- Ta2TiC3 (P-3m1, #164): r²SCAN electronic density of states near the Fermi level (within about 0.2 eV) 0.306 states/eV per atom